First-principles data

Si2GeN4 [P2_1/m, No. 11], +2% strain along [010], no Poisson relaxation; PBE; electron band mass: 0.43 mₑ
Ge5SiN8 [I-4], -2.4% biaxial strain in the (001) plane; LDA; electron band mass: 0.29 mₑ